Calculated properties

the aqueous oxidation of the Si-H bond of Si(SiH3)2(OH)-H (a cluster model of silicon) by H2SO5, 3 further explicit waters, etchant at 1 mol/L, its parts already together, multistep oxidation by PBE0-D3(BJ)/SMD//B3LYP-D4 (remark: this method missed its lab check) → Gibbs energy barrier at 25 °C (largest rise from the reactants or any minimum reached first) 104.1 kJ/mol, log10 of the Eyring rate per bond in s⁻¹ (25 °C, 1 mol/L of preassociated etchant) -5.4
the reaction Ru(hfac)2(CO)2* → Ru(hfac)2(CO)* + CO* on Ru(0001) precovered with 5.0 O per nm², 1.59 nm² cell, hfac: hexafluoroacetylacetonate by RPBE//rev-vdW-DF2 (remark: the reactant is unbound in this method, so this means little) → activation barrier from the adsorbed reactant 0.18 eV
monoclinic HfO2 [P21/c], C on O's site next to Nb on Hf's site, charge -2, spin 1/2, on the O site with 4 Hf at a mean 2.20 Å, about C1 symmetry, nucleus: O with 3 Hf at 2.12 to 2.22 Å and 1 Nb at 2.22 Å, 2.22 Å from the atom with the most spin by HSE → principal ¹⁷O hyperfine value (smallest in size) -0.16 MHz, principal ¹⁷O hyperfine value (middle in size) 1.77 MHz, principal ¹⁷O hyperfine value (largest in size) -10.8 MHz, core-polarization part of the isotropic ¹⁷O hyperfine coupling 1.47 MHz
CH3CCH* → CH3CC* + H* step on the (001) face of Al/Cu-terminated η2-CuAl, indexed with b < c < a by rev-vdW-DF2 (remark: not checked against measurements) → reaction energy (each species adsorbed separately) 0.78 eV
gaseous TiEt4, name: tetraethyltitanium by PBE0-D3(BJ)//ωB97X-D3(BJ) (remark: not checked against measurements) → vertical ionization energy 8.33 eV, adiabatic ionization energy (the cation is rearranged) 7.33 eV, vertical electron affinity 0.12 eV, adiabatic electron affinity 0.62 eV, anion vertical detachment energy 0.90 eV
wurtzite aluminium nitride [P63mc], Fe-for-Al substitution, charge state 0, total spin 5/2, approximate point group C3v by HSE → net spin on all the Al atoms 0.12 electrons, net spin on all the Fe atoms 4.12 electrons, net spin on all the N atoms 0.76 electrons
the reaction Rh(CH2CHCH2)(CO)2* → Rh(CH2CHCH2)(CO)* + CO* on Si-terminated MnP-type RhSi(011) (axes b < a < c) precovered with 3.8 CH2CHCH2 per nm², 1.58 nm² cell by harmonic transition-state theory on optB88-vdW//rev-vdW-DF2 (remark: the same calculation in rev-vdW-DF2 missed its lab check on clean surfaces' barriers; the layer has a lower arrangement that the search missed; the layer rearranges into a higher form than its reference, and a lower one may exist; may be too fast, as any rise to the separated fragments isn't counted) → log10 of the forward rate constant in s⁻¹ (200 °C) 10.7, log10 of the forward rate constant in s⁻¹ (300 °C) 11.3, log10 of the forward rate constant in s⁻¹ (400 °C) 11.7
metathesis reaction CoCl2 + SiH(CH3)3 → CoHCl + SiCl(CH3)3 in the gas phase by ωB97X-D3(BJ) → Co-Cl distance (reacting bond in the first reactant) 2.09 Å, Co-Cl Mayer bond order (reacting bond in the first reactant) 1.13, Hirshfeld charge on the Co in the first reactant 0.44 e, Si-H distance (reacting bond in the second reactant) 1.49 Å, Si-H Mayer bond order (reacting bond in the second reactant) 0.94, Hirshfeld charge on the Si in the second reactant 0.36 e
pseudomorphic Si0.5Ge0.5/Si(001), Ge atom (bonded to 2 Ge at 2.46 Å and 1 Si at 2.46 Å; 3.6 Å from the defect's centre; 4.7 Å into the Si0.5Ge0.5 from the interface) at a Si vacancy (charge -2; 2.1 Å into the Si0.5Ge0.5 from the interface) in a stack by HSE06 ΔSCF (remark: atoms' shifts narrowly missed their lab check; one small model of the interface) → core-level Ge 2p binding-energy shift (relative to the same atom without the defect) -0.97 eV
h-boron nitride, N-on-B antisite defect next to a Mg-for-B substitution, at the measured lattice, charge 0, C1 symmetry, atom: the defect's N, with 3 N as neighbours by HSE → single-atom (Einstein) wavenumber (stiffest axis, with all other atoms held) 1142 cm-1
reaction Ni(CH2CHCH)* → Ni* + CH2CHCH* on Ni-terminated δ-Ni2Si(100) (axes b < a < c) precovered with 8.6 SiCl per nm², 1.05 nm² of surface per periodic cell by RPBE//rev-vdW-DF2 (remark: the layer rearranges into a higher form than its reference, and a lower one may exist; the layer has a lower arrangement that the search missed; the barrier may be far too high, as the path may not begin at the reactant's lowest pose; the saddle has no imaginary mode on a rigid slab) → activation barrier from the adsorbed reactant 2.48 eV
Ga-Zn-O in the amorphous phase (Ga:Zn at. ratio 5:1), Ga atom (bonded to 5 O; 3.27 Å from the defect) (the higher in shift of 2 such) at an O vacancy (charge 0; the missing O was bonded to 3 Ga; nearest metals Ga at 1.5 Å, Ga at 1.5 Å, Ga at 2.4 Å, Ga at 2.9 Å and Ga at 3.3 Å) by r²SCAN (remark: not checked against measurements; a learned potential made the glass; with the core hole its sign may differ) → initial-state Ga 1s binding-energy shift (relative to its element's mean in the defect-free film) 0.15 eV, initial-state Ga 1s binding-energy shift (relative to the same atom without the defect) 0.09 eV
aqueous [Ga(C3H2O4)2(H2O)2]⁻ + C3H2O4²⁻ ⇌ [Ga(C3H2O4)3]³⁻ + 2 H2O, ligand, in any protonation state: malonate by r2SCAN-D4/SMD//B3LYP-D4 with 12 explicit outer waters (remark: the same calculation in ωB97M-V/SMD missed its lab check; the method's mean absolute error on like measurements is 2.9 log units) → log10 of the binding constant at 25 °C -3.3
α-AlF3(01-12) with one added AlF3 unit, reaction Al* + 3 F* + 2 Hacnac(g) → AlF(acnac)2(g) + 2 HF(g) (acnac = 4-iminopent-2-en-2-olate) at the added Al atom (originally bonded to 5 F), 1.92 nm² cell by rev-vdW-DF2//r2SCAN+rVV10 (remark: r2SCAN+rVV10 missed its lab check on which materials etch) → overall reaction energy per atom removed 2.16 eV
hydrogenated amorphous silicon, with 10% H (modelled as H12Si108), one Kr atom, at one cell's lowest site, centred 2.32 Å from the nearest atom of the undisturbed glass, closest contact Kr to H 2.53 Å by PBE0-D3(BJ) on r2SCAN+rVV10 geometries (remark: not checked against measurements; a learned potential made the glass) → solution energy (from the free gas, negative if bound) 0.08 eV
m-zirconium oxide, Al-for-Zr substitution next to an Al-for-Zr substitution, charge -1, spin 1/2, about C1 symmetry, nucleus: Al with 6 O at 1.88 to 2.01 Å, part of the defect, 1.92 Å from the atom with the most spin by HSE (remark: this charge is never the stable one) → quadrupole coupling eQVzz/h of ²⁷Al 3.53 MHz, field-gradient asymmetry η 0.23, net spin on the atom (in its Voronoi cell) -0.007 electrons, net s spin on the atom (in its PAW sphere) -0.002 electrons, net p spin on the atom (in its PAW sphere) -0.004 electrons, net d spin on the atom (in its PAW sphere) -0.001 electrons
α-cristobalite SiO2(101) with 4.9 single silanols per nm², reaction Mg-O-H* + TiCl4 → Mg-O-TiCl3* + HCl (next cycle's ligand exchange; following O-H* + MgCp2 → O-Mg(C5H5)* + CpH and then O-Mg(C5H5)* + H2O → O-Mg(OH)* + CpH; the grafted Mg is bonded to two O and one OH of the surface), 1.63 nm² cell by r2SCAN+rVV10 (remark: includes a rearrangement of the surface; other bonds change too; the reference surface relaxed to a lower form; the starting fragment isn't quite the equation's) → zero-point correction to the adsorption energy before reaction -0.04 eV
gaseous CH2NMe2, name: dimethylaminomethyl radical by binary-encounter-Bethe (BEB) theory on G0W0 levels//ωB97X-D3(BJ) (remark: not checked against measurements) → electron energy at the peak of the ionization cross section 74 eV
alpha-gallium mononitride, B-for-Ga substitution next to an As-for-N substitution, C1-symmetric defect with net charge +4 by PBEsol at r2SCAN's lattice (remark: further local modes may be missing) → mean distance from B to 2 N neighbours (for the defect's B) 1.461 Å
the reaction CHCHCCHCH* → CHCHCCHC* + H* on Si-terminated HfSi(210) (axes b < c < a) by harmonic transition-state theory on optB88-vdW//rev-vdW-DF2 (remark: the same calculation in rev-vdW-DF2 missed its lab check on barriers) → log10 of the forward rate constant in s⁻¹ (200 °C) 3.2, log10 of the forward rate constant in s⁻¹ (300 °C) 5.0, log10 of the forward rate constant in s⁻¹ (400 °C) 6.2, log10 of the backward rate constant in s⁻¹ (300 °C, per site at unit coverages) 5.9
N2O(a) → NO(a) + N(a) on Ir(111) precovered with 1.9 hexafluoroacetylacetonato ligands/nm², 1.61 nm² cell, hfac: hexafluoroacetylacetonate by RPBE//rev-vdW-DF2 (remark: the barrier may be far too high, as the top wasn't joined to the reactant; no saddle, as the path falls straight to the products; the reactant is unbound in this method, so this means little; the top lies below the separated reactants or products) → energy of the proposed path's top above the adsorbed reactant -0.16 eV
Si(100)-(2×1), with one H on each dimer atom, then modified (H replaced by I: 1.7 per nm²), recoil ejection of SiI from the surface, kick along the outward normal to the group SiI as a whole, which has 3 Si-Si bonds to the surface and whose Si lies 2.28 Å below the highest atom, 1.18 nm² cell at 0 K by HSE06 on r2SCAN geometries (remark: the same calculation in r2SCAN missed its lab check on differences between elements' cohesive energies) → frozen-atom removal energy (to take neutral SiI far away with every atom frozen) 6.50 eV
interstitial O atom in the vicinity of the a-Al2O3/a-InGaZnO4 interface, 5.0 Å from interface 2 in a-Al2O3, bonded to 1 O for q = +2 and to 3 Al for q = -2 by HISS (remark: one site in one model; shallow levels aren't counted; its depth differs with its charge) → stable charge with the Fermi level at the VBM of amorphous InGaZnO4 2 e, stable charge with the Fermi level at the CBM of amorphous InGaZnO4 -2 e
Ga-Zn-O in the amorphous phase (Ga:Zn at. ratio 1:5), O atom (bonded to 4 Zn; 3.48 Å from the defect) at interstitial H (charge -1; as a hydroxyl; nearest metals Zn at 2.4 Å, Zn at 2.5 Å, Zn at 2.5 Å, Zn at 2.8 Å and Zn at 3.1 Å) by r²SCAN (remark: not checked against measurements; a learned potential made the glass; it may ionize in a larger cell; metals trap two of the electrons, and in HSE06 such forms are almost never as stable as charge +1; without the cell's charged background, about 0.2 eV higher per unit of positive charge; with the core hole its sign may differ) → initial-state O 1s binding-energy shift (relative to its element's mean in the defect-free film) -0.31 eV, initial-state O 1s binding-energy shift (relative to the same atom without the defect) -0.20 eV
In-Ga-O in the amorphous phase (In:Ga at. ratio 2:1), In atom (bonded to 5 O; 3.91 Å from the defect) at an O vacancy with one H 4.4 Å away (charge +1; as H on metal; the missing O was bonded to 1 In and 2 Ga; the metals nearest to the vacant site are Ga at 2.1 Å, Ga at 2.5 Å, In at 2.7 Å, In at 3.1 Å and Ga at 3.2 Å) by r²SCAN (remark: not checked against measurements; a learned potential made the glass; without the cell's charged background, about 0.2 eV higher per unit of positive charge; with the core hole its sign may differ) → initial-state In 1s binding-energy shift (relative to its element's mean in the defect-free film) 0.12 eV, initial-state In 1s binding-energy shift (relative to the same atom without the defect) 0.01 eV
CH3N(CH)CH* → CH3NCH* + CH* on Pt(111) by optB88-vdW//rev-vdW-DF2 (remark: the same calculation in rev-vdW-DF2 missed its lab check) → activation barrier from the adsorbed reactant 1.09 eV
NH2/NH-terminated β-Si3N4(0001) (6.0 and 6.0 nm⁻², respectively), reaction N-Zr(NEtMe)3* + N2H4 → N-Zr(NEtMe)2(NHNH2)* + HNEtMe (co-reactant's ligand exchange; following N-H* + Zr(NEtMe)4 → N-Zr(NEtMe)3* + HNEtMe; the grafted Zr is bonded to one NH and one NH2 of the surface), calculated in a cell of 1.50 square nanometers by HSE06-D3(BJ)//r2SCAN+rVV10 with a ωB97M-V cluster correction (remark: r2SCAN+rVV10 missed its lab check on barriers) → activation barrier (from the adsorbed state) 1.33 eV, transition-state energy (relative to the separated reactants) 0.55 eV, reverse barrier (from the adsorbed products) 0.34 eV
hafnon (hafnium(IV) silicate), Si-on-Hf antisite defect next to a N-for-O substitution, charge -2, spin 1/2, about C1 symmetry, nucleus: O with 2 Si at 1.65 to 1.79 Å and 1 Hf at 2.22 Å, 1.79 Å from the atom with the most spin by r2SCAN on HSE06 geometries → quadrupole coupling eQVzz/h of ¹⁷O 3.77 MHz, net spin on the atom (in its Voronoi cell) 0.034 electrons
amorphous InGaZnO4 (cooled at 270 K/ps), O atom (bonded to 1 In, 1 Ga and 1 Zn; 3.38 Å from the defect) at interstitial H (charge -1; as a hydroxyl; nearest metals In at 2.4 Å, In at 2.6 Å, Zn at 2.6 Å, Zn at 2.8 Å and Ga at 2.9 Å) by LAK on r2SCAN geometries (remark: such values missed their lab check; a learned potential made the glass; it may ionize in a larger cell; metals trap two of the electrons, and in HSE06 such forms are almost never as stable as charge +1; includes a lasting rearrangement of the glass) → quadrupole coupling C_Q of ¹⁷O 4.32 MHz
α-Al2O3 [R-3c], N on O's site next to Zn on Al's site, in its lowest form at each charge by HSE (remark: the pair may not be bound; not checked against measurements) → lowest principal value of the elastic dipole (positive if it expands the crystal) (charge -2, Fermi level at the valence band top) 4.2 eV, middle principal value of the elastic dipole (positive if it expands the crystal) (charge -2, Fermi level at the valence band top) 22.5 eV, highest principal value of the elastic dipole (positive if it expands the crystal) (charge -2, Fermi level at the valence band top) 24.0 eV
amorphous ZrO2 on amorphous Al2O3, O atom (bonded to 4 Zr at 2.11 to 2.50 Å; 2.1 Å from the defect's centre; 4.4 Å into the amorphous ZrO2 from the interface) at an O vacancy (charge +2; 5.5 Å into the amorphous ZrO2 from the interface) in a stack by r2SCAN ΔSCF on HSE06 geometries (remark: atoms' shifts narrowly missed their lab check; one small model of the interface; includes a wider rearrangement of the stack) → core-level O 1s binding-energy shift (relative to the same atom without the defect) 0.42 eV
4H-carborundum [P63mc], Cd-for-Si substitution, 4H structure, defect on Si_h with net charge +1 and 3 unpaired electrons, carrier scattering not included, 1e20 defects per cm³, mean over crystal directions by PBEsol (partly with r2SCAN force constants) + T-matrix and Boltzmann transport (remark: the same calculation in r2SCAN missed its lab check on dopants that give free carriers; the defect's scattering is probably a little low; leaves out scattering by the defect's spin or reorientation; from a small supercell, whose images affect the defect strongly; sensitive to a small gap between the defect's levels) → lattice thermal conductivity at 300 K (with only the defect's force-constant change) 222 W/(m K)